Calculated properties

Crystal & System & Method & Remark & Stable charge state at the VBM of amorphous InGaZnO4 [e] & q(EF = E_CBM), a-InGaZnO4 [e] \\
\hline
nitrogen substituting for oxygen near the interface of amorphous SiO2 on amorphous InGaZnO4, model 2 & 1.5 Å into the amorphous InGaZnO4 from interface 1 & DFT-HSE06 & one site in one model; shallow levels aren't counted & 3 & 0.00 \\